Computed values

r²SCAN-D4//ωB97X-D3(BJ) run on gas-phase dissociative ionization e⁻ + FeCpH(CO)2 → FeCpH(CO) + CO⁺ + 2 e⁻ (remark: not checked against measurements; the double hybrid and the other functionals disagree) finished: thermochemical threshold energy at 0 K = 16.11 eV
B2GP-PLYP-D3(BJ)//ωB97X-D3(BJ) run on the gas-phase ion-pair formation e⁻ + N2H4 → NH2⁺ + NH2⁻ + e⁻, parent molecule: hydrazine (remark: not checked against measurements) finished: thermochemical threshold energy at 0 K = 13.06 eV
B2GP-PLYP-D3(BJ)//ωB97X-D3(BJ) run on the gas-phase ion-pair formation e⁻ + AlCl2(NEt2) → AlCl(NEt2)⁺ + Cl⁻ + e⁻ (remark: not checked against measurements) finished: thermochemical threshold energy at 0 K = 8.01 eV
CCSD(T)//ωB97X-D3(BJ) run on gas-phase PH3⁺ formation via e⁻ + W(CO)2(PH3) → W(CO)2 + PH3⁺ + 2e⁻ (remark: not checked against measurements; some of this molecule's thresholds have a large triples correction) finished: thermochemical threshold energy at 0 K = 11.89 eV
ωB97M-V//ωB97X-D3(BJ) run on gas-phase dissociative ionization e⁻ + GaH2(OiPr) → GaH(OiPr)⁺ + H + 2 e⁻ (remark: not checked against measurements) finished: thermochemical threshold energy at 0 K = 10.14 eV
PBE0-D3(BJ)//ωB97X-D3(BJ) run on gas-phase dissociative electron attachment e⁻ + SbCl2(OMe) → SbCl(OMe) + Cl⁻ (remark: not checked against measurements) finished: thermochemical threshold energy at 0 K = 0.03 eV
CCSD(T)//ωB97X-D3(BJ) run on gas-phase electron-impact dissociative ionization MnCl + e⁻ → Mn⁺ + Cl + 2e⁻ (remark: not checked against measurements) finished: thermochemical threshold energy at 0 K = 10.87 eV
PBE0-D3(BJ)//ωB97X-D3(BJ) run on the gas-phase ion-pair formation e⁻ + SiH(OH)2 → Si(OH)2⁺ + H⁻ + e⁻ (remark: not checked against measurements) finished: thermochemical threshold energy at 0 K = 10.15 eV
PBE0-D3(BJ)//ωB97X-D3(BJ) run on Cl atom elimination from AsFCl upon gas-phase electron capture to leave the AsF⁻ anion (remark: not checked against measurements) finished: thermochemical threshold energy at 0 K = 2.37 eV
B2GP-PLYP-D3(BJ)//ωB97X-D3(BJ) run on gas-phase H2O⁺ formation via e⁻ + BF2(OH2) → BF2 + H2O⁺ + 2e⁻ (remark: not checked against measurements) finished: thermochemical threshold energy at 0 K = 12.66 eV
ωB97M-V//ωB97X-D3(BJ) run on gas-phase DEA channel Ga(OH)3 + e⁻ → Ga(OH)2⁻ + OH (remark: not checked against measurements) finished: thermochemical threshold energy at 0 K = 2.20 eV
PBE0-D3(BJ)//ωB97X-D3(BJ) run on gas-phase dissociative ionization e⁻ + BCl3(py) → BCl2(py)⁺ + Cl + 2 e⁻, py: pyridine (remark: not checked against measurements) finished: thermochemical threshold energy at 0 K = 9.72 eV